Computed values

Within DFT-PBEsol, rhombohedral Hg$_4$SnS$_5$ (space group R$\bar{3}$m) (at the lattice parameters of Pb$_4$SnS$_5$) is found to have a mean density of states in a window of roughly ±0.2 eV centred on E$_F$ of 0.302 states/eV per atom.

Within DFT-PBEsol, rhombohedral CsSe$_3$Cl (space group R3m) (remark: without LO-TO splitting) is found to have a highest phonon wavenumber at q = 0 (without LO–TO splitting) of 297 cm⁻¹.

triclinic C$_{31}$H$_{16}$Br$_2$N$_9$ (space group P$\bar{1}$) was studied in rVV10, where its lowest zone-centre optic mode frequency (negative when imaginary) equals 20.56 cm⁻¹.

Within TASK, orthorhombic BaMgLa$_2$O$_5$ (space group Immm) is found to have a calculated E$_{gap}$ of 4.06 eV.